{"compound": "Rh9 Sb2 Ti1", "space_group": "P-3m1", "system": "at the lattice parameters of TiV2Rh9", "method": "GAM", "density of states N(E) averaged over approximately EF ± 0.4 eV [states/eV per atom]": 0.759}
{"compound": "Cr-Fe-Al compound Cr3FeAl4", "space_group": "P4/mmm", "method": "PET-OMat-S (machine-learned potential)", "remark": "not the ground state", "average volume per atom [A^3/atom]": 13.4}
{"compound": "CaMnF6", "space_group": "R-3", "system": "-1.5% uniaxial strain along [0001]", "method": "LDA", "magnetization M [μB/atom]": 0.38}
{"compound": "C1 N4 Nb5", "space_group": "P-6m2", "method": "r2SCAN", "a-axis length [Å]": 2.973, "unit cell dimension c [Å]": 14.34, "theoretical density [g/cc]": 8.056, "avg. NN distance rNN [Å]": 2.223}
{"compound": "Sc2AuAl3", "space_group": "R-3m", "method": "r2SCAN", "density of states N(E) averaged over approximately EF ± 0.2 eV [states/eV per atom]": 0.730, "orientationally averaged unscreened plasma frequency [eV]": 4.820, "Drude plasma frequency for light polarized in the basal plane [eV]": 4.545, "free-carrier plasma energy in the c direction [eV]": 5.327, "mean ρ0 × λ over crystal directions [10⁻¹⁶ Ω m²]": 10.40, "resistivity–mean free path product in the basal plane [10⁻¹⁶ Ω m²]": 11.93}
{"compound": "yttrium scandium indium nitride (YSc2InN4)", "space_group": "Pmm2", "system": "ε_biax = +2% in the (010) plane, all other strains zero", "method": "r2SCAN", "computed electronic band gap [eV]": 1.11}
{"compound": "C1 Si2 Ti6", "space_group": "P4/mmm", "method": "PBEsol", "single-crystal elastic constant C33 [GPa]": 198.7, "single-crystal elastic constant C44 [GPa]": 82.70, "νH": 0.301, "polycrystalline longitudinal sound velocity [km/s]": 7.346, "transverse sound velocity vt of the polycrystalline aggregate [km/s]": 3.922, "ΘD (elastic) [K]": 537.4}
{"compound": "Au1 Ge4 Ni4 Pd1 Rh2", "space_group": "I4mm", "method": "LDA", "density of states N(E) averaged over approximately EF ± 0.4 eV [states/eV per atom]": 0.323}
{"compound": "Rb3AuSeS", "space_group": "R3c", "method": "PET-OMAD-S (machine-learned potential)", "lowest optical phonon frequency at Γ (imaginary shown as negative) [1/cm]": 46.14}
{"compound": "rubidium gold oxide (RbAuO2)", "space_group": "C2/m", "method": "HSE06", "average distance from the Rb site to its 6 nearest neighbors [Å]": 2.891}
{"compound": "lithium zinc nitride (Li4ZnN2)", "space_group": "R-3m", "method": "r2SCAN", "average volume per atom [A^3/atom]": 10.2}
{"compound": "Cu2 Hg1 S1 Sn1 Te3", "space_group": "Cm", "method": "r2SCAN", "E_form [eV/atom]": -0.23}